Simulation summary

The (10-10) facet of Pd6AlSn2 intermetallic (space group P-62m, no. 189) (12.1 Å slab) was studied in DFT-r2SCAN, where its mean NN distance equals 2.565 Å, its extent of the slab's atomic coordinates along the surface normal equals 10.33 Å and its smallest interatomic separation equals 2.462 Å.
Within SCAN0, Mo2VSe2Te4 (space group P3m1) is found to have a highest spin magnetic moment among all atomic sites of 1.403 Bohr magnetons.